Within LDA, C51H33Cl3O4S4 (P1) (at 2 GPa) is found to have a mean electron mass of 4.64 electron masses.